DFT results

According to PBEsol on HSE06 geometries, iridium at the tin position (Ir$_{\mathrm{Sn}}$) in rutile SnO$_{2}$ (charge +2, spin 1/2, about D2h symmetry, nucleus: Sn with 6 O at 2.05 to 2.12 Å, 3.22 Å from the atom with the most spin, mean of 2 alike) (remark: the isotropic part lacks core polarization) has an isotropic ¹¹⁹Sn hyperfine coupling a of 99.2 MHz and an axial ¹¹⁹Sn hyperfine coupling b (A∥ = a + 2b) of -1.40 MHz.
According to r2SCAN on HSE06 geometries, the sulfur–tin complex (S$_{\mathrm{O}}$–Sn$_{\mathrm{Si}}$) in α-quartz SiO$_{2}$ (charge -1, spin 1/2, about C1 symmetry, nucleus: Sn with 3 O at 1.98 to 2.01 Å and 1 S at 2.49 Å, part of the defect and with the most spin) (remark: the isotropic part lacks core polarization) has an isotropic ¹¹⁹Sn hyperfine coupling a of -13723 MHz and an axial ¹¹⁹Sn hyperfine coupling b (A∥ = a + 2b) of -176 MHz.
According to DD-PBE0 on HSE06 geometries, Cu on Zn's site next to Sn on Zn's site in wurtzite ZnO [P63mc] (charge +2, spin 1/2, about C1 symmetry, nucleus: Sn with 4 O at 1.95 to 1.96 Å, part of the defect, 3.49 Å from the atom with the most spin) (remark: rough, as it's sensitive to the k-mesh; the isotropic part lacks core polarization) has an isotropic ¹¹⁹Sn hyperfine coupling a of 7.01 MHz and an axial ¹¹⁹Sn hyperfine coupling b (A∥ = a + 2b) of -0.72 MHz.
At the PBEsol on HSE06 geometries level, the indium–tin complex (In$_{\mathrm{Hf}}$–Sn$_{\mathrm{Hf}}$) in monoclinic HfO$_{2}$ [P2$_{1}$/c] (charge 0, spin 1/2, about C1 symmetry, nucleus: Sn with 7 O at 2.03 to 2.44 Å, part of the defect, 5.22 Å from the atom with the most spin) (remark: a lower, rearranged state exists; the isotropic part lacks core polarization) shows an isotropic ¹¹⁹Sn hyperfine coupling a of 5.03 MHz and an axial ¹¹⁹Sn hyperfine coupling b (A∥ = a + 2b) of -0.11 MHz.
According to HSE06, the tin–chromium complex (Sn$_{\mathrm{Si}}$–Cr$_{\mathrm{i}}$) in Si-I (charge +1, spin 5/2, about C2v symmetry, nucleus: Sn with 4 Si at 2.52 to 2.61 Å and 1 Cr at 2.84 Å, part of the defect, 2.84 Å from the atom with the most spin) (remark: the isotropic part lacks core polarization) has an isotropic ¹¹⁹Sn hyperfine coupling a of 25.5 MHz and an axial ¹¹⁹Sn hyperfine coupling b (A∥ = a + 2b) of -14.0 MHz.